Calculated properties

* wurtzite magnesium telluride: PBEsol lowest zone-centre optic mode frequency (negative when imaginary) 36.35 cm⁻¹, one-third of the trace of the high-frequency dielectric tensor 5.574, mean long-wavelength refractive index 2.361, optical anisotropy Δn (ne − no) 0.027